First-principles data

crystal, symmetry, case, functional, lowest optical-branch frequency at the BZ center (negative for an imaginary mode) [1/cm]
NiW, P4/mmm, -1.6% equibiaxial strain in (001), GGA-PBEsol, 175.1
Al₃NP₂, P3m1, -, GGA-PBEsol, 86.70